DFT results

Task: estimate the DD-RSH-CAM with spin-orbit coupling result for In2SeS [Pmn21].
Answer: theoretical excess of the least direct gap over the band gap by DD-RSH-CAM 0.56 eV

Task: estimate the DFT (r2SCAN) result for the (10-10) surface of LaScGe [P-62m, No. 189].
Answer: work function 2.6 eV

Q: What does the study of a defect (r2SCAN, against HSE06's band edges) give for the Na_Sr defect in Ruddlesden-Popper Sr2TiO4?
A: The dopant's formation energy in mid-gap is 0.51 eV.

Task: estimate the r2SCAN+rVV10 result for CaMg3In2 [C2/m].
Answer: net magnetic moment 0.0 μB/atom

Q: What does r2SCAN+rVV10 give for KSiB3 [R-3m]?
A: The volume is 13 Å³/atom.

Q: What does the Bethe-Salpeter equation (on r2SCAN's bands) give for antifluorite K2O [Fm-3m] (gap: G0W0)?
A: The binding energy of the lowest singlet exciton by the Bethe-Salpeter equation is 0.774 eV, the height of the first bright exciton above the lowest singlet is 0.000 meV, the separation of the lowest singlet from the first that isn't dark is 0.000 meV, the total oscillator strength of the first bright exciton is 3.17 per nm³ and the best-polarised oscillator strength of the first bright exciton is 3.2 per nm³.

Task: estimate the hybrid DFT (HSE06) result for BiP9 [P2_1/c, No. 14].
Answer: theoretical least direct gap 2.24 eV, theoretical band gap with spin-orbit coupling 1.99 eV and density 3.06 g/cm³

Task: estimate the r2SCAN+rVV10 result for VO2F [P2_1/c, No. 14].
Answer: formation energy -2.7 eV/atom